Task: estimate the r²SCAN+rVV10 result for the reaction La-O + H2S → La-SH + H-O of one molecule with one La-O bond in amorphous La2Si2O7 (at one 2.41 Å bond picked for a low transition state, with the attacked La bonded to 7 O, and the leaving O to 1 Si and 2 La at angles of 97° and 121° to the bond, at the transition state) (remark: a learned potential made the glass; other bonds change too; the attacked bond doesn't fully break).
Answer: Bader charge of the attacked La 2.23 e, Bader charge of the leaving O -1.49 e, Bader charge of the molecule's S -0.40 e and Bader charge of the transferred H 0.34 e